First-principles data

formula  symmetry  case  theory  result  experimental value
β-gallia  C2/m  -  r²SCAN  heat of formation -2.07 eV/atom  formation enthalpy = -260.3 kcal/mol (β, 298 K)
W3TeS5  Cm  -  r2SCAN+rVV10  ρ 7.91 g/cm³; E_compound − E_competing phases 24 meV atom⁻¹; cohesive energy per atom 5.52 eV/atom  -
SrNi4O8  R-3m  -  r2SCAN+U  heat of formation -1.26 eV/atom  -
ordered Na0.75Li0.25CO2  P1  -  r2SCAN+rVV10  separation between the STH level and the top of the valence band 3.38 eV; E_ST(h⁺) 1.33 eV  -
RbSr2I5  I4/mcm  -  PBEsol  G 9 GPa; Young modulus 22 GPa  -
Ca2La2NiO7  C2  -  r²SCAN  V/N 12.9 Å³ per atom  -
NaTaN2  Pna2_1  -  r²SCAN  computed band gap 3.22 eV  -
Bi2AlRhO6  R3  -  HSE06  computed band gap 2.95 eV  -
Sr2LaCu2ZnSi3  Cmcm  (011) surface  LDA  E_surf 1.06 J/m²  -
LiSrGaO3  Cc  -  HSE06  computed band gap 4.78 eV  -
LaAuI2  C2/m  -  r2SCAN+rVV10  heat of formation -1.26 eV/atom  -
TiAu12  Im-3  (100) facet  r²SCAN  E_surf 1.02 J/m²  -
cesium tin fluoride  R3m  -  r²SCAN  net spin moment 0.00 μ_B/atom  -
KTi4GeO2Te2  P4mm  -  r²SCAN  ρ 4.85 g/cm³; E_compound − E_competing phases 221 meV atom⁻¹; cohesive energy per atom 4.87 eV/atom; N(E_F) 0.32 per eV per atom  -
Pt3In2  P6_3/mmc  (10-13) facet  r²SCAN  WF 4.76 eV  -
pseudowollastonite-type barium germanate  -  -  r²SCAN  G 30 GPa; Young modulus 78 GPa  -
CaMgSiS4  Pnma  -  an estimate of Ce³⁺'s light (r2SCAN+U ΔSCF and a learned potential's force constants, scaled to measurement)  estimated Ce³⁺ 5d→4f emission energy 2.55 eV  -
FeNiSi4  P4/mmm  -  r²SCAN  ρ 4.97 g/cm³; E_compound − E_competing phases 133 meV atom⁻¹; cohesive energy per atom 4.85 eV/atom; N(E_F) 0.18 per eV per atom  -
Ni12Au7Ga4  C2/m  (001) facet  r²SCAN  COOH adsorption energy (r2SCAN) -0.93 eV; HCOO adsorption energy (r2SCAN) -0.91 eV; E_ads(COOH) − E_ads(HCOO) (r2SCAN) -0.02 eV  -
mercury(II) molybdate  C2/c  -  r2SCAN+U  G 34 GPa; Young modulus 89 GPa  -
In2Ga8As9P  P1  -  r2SCAN+rVV10  G 43 GPa; Young modulus 108 GPa  -
lithium niobite  P6_3/mmc  -  HSE06  computed band gap 2.44 eV  -
ordered NaMg0.75Cd0.25H3  P2_1/c  -  r²SCAN  shallow-donor binding energy in the hydrogenic effective-mass approximation 37.71 meV; hydrogenic donor radius 13.6 Å; static permittivity ε_s in the screened Coulomb potential of a point charge 14.0  -
TlGaTi4O10  I4/m  -  r²SCAN  compression modulus 137 GPa  -